When a C atom (bonded to 3 H and Al; C-Al 1.97 Å) of intact adsorbed AlMe3 on α-quartz SiO2(10-10) with 7.6 vicinal silanols per nm² (adsorption density 0.76 nm⁻²) is calculated with PBEsol ΔSCF on r2SCAN+rVV10 geometries (remark: its lab check passed, but had no case like this), the C 1s BE (vs. E_vac of the adsorbate-free surface, one-point calibration to experiment) is 288.39 eV.

When a Cl atom (in Cl4Nb; bonded to Nb, and to Ir of the surface; Cl-Nb 2.52 Å, Cl-surface Ir 2.42 Å; one of 2 alike) of reacted NbCl5 (split into Cl4Nb (on Ir and O) and Cl (on Ir)) on p(2×2)-O/Ir(111) (0.25 ML, fcc hollow) (adsorption density 0.98 nm⁻²) is calculated with RPBE ΔSCF on r2SCAN+rVV10 geometries (remark: not checked against measurements; other products may be lower), the ΔEB(Cl 2p3/2) + Φ(adsorbate-free surface), relative to the average over 5 Cl bonded to Nb in gaseous NbCl5 is -2.09 eV.

We ran r2SCAN+rVV10 on the band of the skeletal bend at C bonded to three C and Hf (mixed with the motion of the slab's own bonds; the lower in wavenumber of 2 such; 2 modes per cell) at the reacting site after the step Si-H* + Hf(MeCp)2Me(OMe) → Si-Hf(MeCp)2(OMe)* + CH4 on Si(100)-(2×1), with one H on each dimer atom (1.2 nm² cell) (remark: the product may have lower forms; less sure, as it couples to atoms that were held) and found that its intensity-weighted ⟨ν̃_harm⟩ is 336 cm-1 and its harmonic vibrational frequency upon H-to-D isotopic substitution is 290 cm-1.

When a Zn atom (bonded to 5 O; to 4 O without the defect; 3.58 Å from the defect) at an O vacancy holding two H (charge 0; as two H on metals; the missing O was bonded to 2 Ga and 1 Zn; nearest metals Ga at 1.7 Å, Zn at 1.8 Å, Ga at 2.1 Å, Ga at 3.0 Å and Ga at 3.3 Å) in amorphous gallium-zinc oxide (2:1 Ga:Zn) is calculated with HSE06 on r2SCAN geometries (remark: such values missed their lab check; a learned potential made the glass), the zinc-67 quadrupolar coupling C_Q is 15.6 MHz.

We ran RPBE-D3//r2SCAN+rVV10 on NF3 on the unpassivated (10-10) face of wurtzite ZnO (coverage 0.75 per nm², reacted: split into NF (on O) and 2 × F (on Zn), 2 F-N bonds opened) (remark: not checked against measurements; other products may be lower) and found that its reactive adsorption energy E_ads vs. gas-phase adsorbate (more negative = stronger binding) is -2.77 eV.

When Mo(CO)6 over fluorinated c-In2O3(111) (bixbyite, 3.4 F_br per nm²) (molecular adsorbate, areal density 0.56 nm⁻²) is calculated with r2SCAN+rVV10, the E_def,surf is 0.03 eV, the adsorbate distortion energy is 0.05 eV, the interaction energy of the strained adsorbate and surface in the distortion/interaction analysis is -0.79 eV and the non-local van der Waals contribution to the adsorption energy is -0.45 eV.

We ran HSE06 on r2SCAN geometries on the F-43m phase of GaP with Zn-for-Ga substitution at 6.25% of the Ga positions (doping level 1.5×10²¹ cm⁻³) (periodically doped with neutral impurities, r2SCAN cell parameters from before doping, excluding SOC) (remark: not checked against measurements) and found that its distance of the Fermi level below the top of the valence band when as many holes are added to the undoped host's rigid bands is 0.341 eV and its D(EF) for rigid bands of the pure host at matched hole density is 7.1e+21 per eV per cm³.

When the band of the Mo-O stretch of O bonded to Mo (one mode per cell) at the reacting site after the step MoO2Cl2 → MoOCl2* + O* on Cu(111) (clean) (slab model with a cell area of 0.9 nm²) is calculated with rev-vdW-DF2 (remark: not checked against measurements; the product may have lower forms), the IR band intensity per simulation cell (electric field along the surface normal) is 21 km/mol.

When the reaction Cu(iPr-amd)* + H* → Cu* + HiPr-amd* on Al/Cu-terminated θ-CuAl2(101) (HiPr-amd: N,N'-diisopropylacetamidine, iPr-amd: N,N'-diisopropylacetamidinate) is calculated with harmonic transition-state theory on optB88-vdW//rev-vdW-DF2 (remark: the same calculation in rev-vdW-DF2 missed its lab check on barriers), the log10 k_fwd (s⁻¹ per site, unit coverages) at 200 °C is -1.5, the log10 k_fwd (s⁻¹ per site, unit coverages) at 300 °C is 1.1, the log10 k_fwd (s⁻¹ per site, unit coverages) at 400 °C is 3.0 and the log10(k_rev/s⁻¹) at 300 °C, per site at unit coverages is 5.0.

We ran r2SCAN+rVV10 on the etch step *RuCl + *Cl → RuCl2(g) (the Ru is an adatom, and takes Cl from the terrace) on RuAl(110) with a terrace Cl coverage of 1.0 nm⁻² (in-plane supercell area: 1.00 nm2) (remark: not checked against measurements; its electronic state is in doubt; r2SCAN+rVV10's magnetism here may be an artefact; the open-shell product is less sure) and found that its overall reaction energy to the desorbed products is 4.82 eV and its energy to desorb the gaseous product is 4.50 eV.

When Ti-substituted Pca2₁ Hf0.5Zr0.5O2, 12.5% of cation sites (-2% biaxially strained (111) film, disorder represented by a single Hf14Zr14Ti4O64 SQS, concerted polarization flip, polar and spacer layers exchanging roles) is calculated with HSE06 on r2SCAN+rVV10 geometries, the theoretical electronic band gap (at the transition state) is 4.82 eV.

We ran ωB97M-V//ωB97X-D3(BJ) on the gas-phase dissociative ionization e⁻ + P(NH2)(NHtBu)2 → P(NH2)(NHtBu)⁺ + NHtBu + 2 e⁻ (remark: not checked against measurements) and found that its minimum energy thermochemically required for the reaction at 0 K is 8.73 eV.

When an interstitial O2 molecule in 5:1:3 amorphous In-Ga-Zn oxide (ratio In:Ga:Zn) is calculated with HSE06 (relaxed in HSE06) (remark: a learned potential made the glass; not checked against measurements, and a related check on crystals missed), the σ(U) over sites next to voids is 0.25 eV.

When a surface Al atom (bonded to 3 N, and to O of the adsorbate; 1.8 Å below the adsorbate-free surface's top heavy atom; Al-N 1.88 to 1.89 Å, Al-adsorbate O 1.77 Å) beside intact adsorbed acetylacetone (enol) on AlN(0001), with three F for every four top Al atoms (coverage 1.00 per nm²) is calculated with r2SCAN ΔSCF on r2SCAN+rVV10 geometries (remark: its lab check passed, but had no case like this; the slab has an unscreened polarization field; the slab's own field lowers the top's lines by roughly 0.55 eV against the substrate's; its calibration, in a metal, may not carry over; a bond of the surface opens), the Al 2p3/2 BE (vs. E_vac of the adsorbate-free surface, one-point calibration to experiment) is 80.04 eV.

When an O atom (neighbours Zn at 1.98 Å (which has 5 O), Zn at 2.02 Å (4 O), In at 2.20 Å (6 O), In at 2.33 Å (5 O)) in amorphous In-Ga-Zn oxide (In:Ga:Zn = 5:1:6) (defect-free, quenched sample 5, 1 eV broadening, energy scale calibrated to ZnO's measured peak) is calculated with r2SCAN with half a core hole (remark: such values missed their lab check; a learned potential made the glass), the photon energy at which the O K-edge absorption cross section first reaches 0.25 Mb is 531.83 eV, the O K-edge XAS centroid (528–548 eV) is 538.41 eV, the energy position of peak 1 of 5 in the O K-edge X-ray absorption near-edge structure is 534.1 eV, the O K-edge absorption peak energy (2nd of 5 peaks) is 538.9 eV, the E_peak (O K-edge absorption, peak 3 of 5) is 541.8 eV and the X-ray absorption peak energy Ep (O K edge, 4th of 5 peaks) is 543.3 eV.

When Si-C bond scission in Si(OH)2F-CH3 (low-k SiCOH cluster model) by aqueous OH⁻ in the presence of N(CH3)4⁺ (associative reaction path, 1 M etchant as a preformed complex, 3 added explicit waters) is calculated with LC-ωPBE-D3(BJ)/SMD//B3LYP-D4 (remark: this method missed its lab check), the ΔGRC relative to isolated reactants (T = 25 °C) is -20.1 kJ mol⁻¹, the Gibbs free energy of the first transition state (Si-O bond formation) relative to the separated reactants at 25 °C is 38.9 kJ mol⁻¹, the ΔG(separated reactants → intermediate adduct) at 25 °C is 5.6 kJ mol⁻¹, the G(TS2) − ΣG(isolated reactants) for Si–C bond breaking with H transfer at 25 °C is 117.9 kJ mol⁻¹ and the Gibbs free energy of the product complex relative to the separated reactants at 25 °C is -103.0 kJ mol⁻¹.

When an O atom (bonded to 1 Ga and 2 Zn; 2.97 Å from the defect) at an O vacancy holding two H (charge +2; as one H on metal and a hydroxyl; the missing O was bonded to 4 Zn; nearest metals Zn at 1.8 Å, Zn at 2.1 Å, Zn at 2.7 Å, Zn at 2.9 Å and Ga at 3.5 Å) in a-In–Ga–Zn–O with cation ratio In:Ga:Zn = 1:3:6 is calculated with DFT-r2SCAN (remark: not checked against measurements; a learned potential made the glass; without the cell's charged background, about 0.2 eV higher per unit of positive charge; with the core hole its sign may differ), the initial-state ΔBE(O 1s) vs. the O mean in the defect-free film is 0.22 eV and the defect-induced initial-state shift in the O 1s binding energy of the same atom is 0.32 eV.

When the (Si_Ge + O_i) complex in diamond-cubic Ge (at the measured lattice, charge 0, Cs symmetry, local vibrational mode: the 3rd highest of 4, mainly a stretch of Ge-Si) is calculated with DFT-HSE06, the vibrational wavenumber in the harmonic approximation using a cell with 64 sites and a single k point is 422 cm-1.

We ran PBEsol on r2SCAN geometries on vacancy-mediated migration of Os in Mo3Al [Pm-3n] (occupying the Mo lattice site, associated with a missing Mo atom) (remark: not checked against measurements) and found that its impurity–vacancy binding energy (positive if attractive) is 0.34 eV.

We ran rev-vdW-DF2 on the band of the scissor of CH2 bonded to C and Zn (one mode per cell) at the reacting site after the step ZnEt2 → ZnEt* + Et* on Mo(110) (clean) (slab model with a cell area of 1.1 nm²) (remark: not checked against measurements; the product may have lower forms) and found that its IR band intensity per simulation cell (electric field along the surface normal) is 0.6 km/mol.

We ran ωB97M-V//r2SCAN+rVV10 on the reaction Hf* + 4 F* + 4 Zn(C2H5)2(g) → Hf vacancy + Hf(C2H5)4(g) + 4 ZnF(C2H5)(g) at a top Hf atom (originally bonded to 6 F; already out on the surface, 6.3 Å from its lattice site) on surface-fluorinated monoclinic HfO2(-111) (F coverage: 18.3 atoms/nm²) (1.31 nm² cell of a rebuilt version of the surface) (remark: r2SCAN+rVV10 missed its lab check on which materials etch; the surface has many rebuilt forms, and lower ones may exist; the surface is metastable, as it has a lower form) and found that its total reaction energy per atom removed is 7.49 eV.

When (CH3)3CNH2* → CH3C(CH2)(CH3)NH2* + H* on Rh(111) precovered with 3.0 PF3/nm² (periodic surface cell of 1.01 square nanometres) is calculated with harmonic transition-state theory on optB88-vdW//rev-vdW-DF2 (remark: the same calculation in rev-vdW-DF2 missed its lab check on clean surfaces' barriers; may be too fast, as any rise to the separated fragments isn't counted), the log₁₀ of the forward rate constant kf (s⁻¹) at 200 °C is 3.2, the log₁₀ of the forward rate constant kf (s⁻¹) at 300 °C is 4.8 and the log₁₀ of the forward rate constant kf (s⁻¹) at 400 °C is 5.9.

When C on the Si site at the coincidence interface between tetragonal WSi2(110) and Ta-terminated TaN(0001) in the WC structure (one solute per 0.71 nm² of interface, lattice-matched at 4:9 surface cells with a 0.2° twist, mismatch strain of 3.1% and 2.3% taken up by TaN) is calculated with DFT-r2SCAN (remark: this method missed its lab check; an idealized interface, with no sites tried inside the TaN; the host has moments that may be an artifact; the conductor would break within itself first), the free-surface minus interface segregation energy per solute atom (Rice-Wang, negative = embrittling), with the solute on the TaN fracture surface is -0.80 eV and the shift in the work of separation per unit interface area due to segregation, for cleavage leaving the solute on TaN is -0.18 J/m².

When an O atom (neighbours Ga at 1.92 Å (which has 4 O), In at 2.19 Å (6 O), In at 2.21 Å (5 O), In at 2.43 Å (6 O); 2.69 Å from the defect) at an O vacancy (charge +2; the missing O was bonded to 3 In and 1 Zn; nearest metals In at 2.2 Å, Zn at 2.4 Å, In at 2.4 Å, In at 2.5 Å and Zn at 2.8 Å) in a-In–Ga–Zn–O with cation ratio In:Ga:Zn = 2:1:3 is calculated with LAK with a full core hole on r2SCAN geometries (remark: such values missed their lab check; a learned potential made the glass), the change in oxygen K-edge X-ray absorption onset energy from that of the same atom without the defect is -0.04 eV and the O K-edge XAS centroid shift vs. the same atom in the defect-free structure is -0.46 eV.